Computed values

Calculations on TiV₃In₂C₂ [P3m1] with r2SCAN+D3(BJ) yield a density of states N(E) averaged over approximately EF ± 0.2 eV of 0.571 states/eV per atom.
Calculations on YbFe2O4 [R-3m] with SOGGA11 (remark: 4f moments left out) yield a density of states N(E) averaged over approximately EF ± 0.2 eV of 0.848 states/eV per atom, a spin polarization near EF of -44.86 % and a maximum site-projected spin moment of 3.265 Bohr magnetons.
With HSE06+D3(BJ), we obtain for W₂TiS₂Se₄ [P3m1] (-3.6% uniaxial strain along [11-20]) a density of states N(E) averaged over approximately EF ± 0.2 eV of 0.089 states/eV per atom.
With PET-OMat-S (machine-learned potential), we obtain for PdNi₅Te₆Se₂ [R3m] (at 2 GPa) a cell volume per atom of 21.0 A^3/atom.
Calculations on Mg2PbZnTe4 [Pm] (on the lattice of Mg2HgZnTe4) with GLLB-SC yield an electron band mass of 0.24 m₀.
Calculations on TaW3Cu2 [Cmmm] with r2SCAN+rVV10 yield a density of states N(E) averaged over approximately EF ± 0.2 eV of 0.652 states/eV per atom.
Calculations on Al5As3Se3 [Pmm2] (at 2 GPa) with r²SCAN yield an electron band mass of 0.33 m₀.
With HSE06+D3(BJ), we obtain for Te₄As₃PO₂ [Cm] a calculated Eg^dir of 0.813 eV and a reciprocal of the direction-averaged inverse hole effective mass of 0.430 m₀.